Simulation summary

* M-type LuTaO4 [C2/c]: PBEsol largest normal-mode wavenumber at the simulation cell's Brillouin-zone center 808.2 cm-1
* K2PtS2 [Immm]: r2SCAN+SOC enthalpy of formation -1.12 eV atom⁻¹
* CuGe2Sb3 [Imm2]: r2SCAN (remark: without LO-TO splitting) highest Γ-point phonon frequency 227 cm-1
* CdSnSTe [Pmm2], keeping the CdHgSTe lattice: PBEsol+D3(BJ) density of states N(E) averaged over approximately EF ± 0.2 eV 0.150 states/eV per atom